Within r²SCAN, SrBa3Ge2O6 (P-3m1, No. 164) (+2% (10-10) biaxial strain) is found to have a calculated smallest direct gap of 2.537 eV.

AgNiBr6 (C2/m, No. 12) was studied in optB88-vdW, where its volume equals 26.2 Å³ per atom.

Ni2CoFe (Pmm2, No. 25) (applied [001]–[100] shear of +2.25%) was studied in GGA-PBEsol, where its mean distance to the nearest neighbour equals 2.427 Å, its shortest distance from Co to its first shell of neighbours equals 2.419 Å and its longest distance from Co to its first shell of neighbours equals 2.497 Å.

Within r2SCAN+D3(BJ), Hf2NbSe2Te4 (P3m1) is found to have a lattice constant a of 3.786 Å, a lattice constant c of 19.84 Å, a density of 7.537 g/cm³, a mean distance to the nearest neighbour of 2.778 Å, a shortest distance from Hf to its first shell of neighbours of 2.673 Å and a longest distance from Hf to its first shell of neighbours of 2.847 Å.

Nb2CS2 (R-3m) (+0.8% uniaxial strain along [11-20]) was studied in mBEEF, where its density of states within about 0.2 eV of the Fermi level equals 0.314 states/eV per atom.

Within PET-MAD-S 1.6 (machine-learned potential), ZnAg3Y4 (P4/mmm, No. 123) is found to have a formation energy of -0.35 eV per atom.

Within HSE06+D3, CH7P7O4 (Pc, No. 7) (-1% (100) biaxial strain) is found to have a calculated smallest direct gap of 2.354 eV, an energy relative to the unstrained cell of 0.397 meV/atom and a mean in-plane stress, positive in tension of -0.284 GPa.

Au4Mo (C2/m, No. 12) (-1% (010) biaxial strain) was studied in GGA-PBEsol, where its lattice constant a equals 8.923 Å, its lattice constant b equals 4.149 Å, its lattice constant c equals 6.296 Å, its density equals 17.71 g/cm³, its mean distance to the nearest neighbour equals 2.806 Å and its shortest distance from Mo to its first shell of neighbours equals 2.808 Å.